Simulation summary

r²SCAN predicts that double perovskite Ba₂CdTeO₆ has a density ρ of 6.91 g cm⁻³, an E_compound − E_competing phases of -67 meV per atom and an atomization energy per atom of 4.62 eV atom⁻¹.
GGA-PBE predicts that L10 MnPd (P4/mmm) has a max. atomic moment of 3.78 μ_B, a saturation magnetisation μ_0M_s of 0.00 T, an absolute spin polarisation at the Fermi level of 0.0 % and a lowest energy among non-FM spin configurations, referenced to FM of -263 meV per magnetic atom. Measurements on MnPd (CuAuI type, P4/mmm) find an ordered moment of 4.4 μB (for Mn, 298 K, neutron diffraction).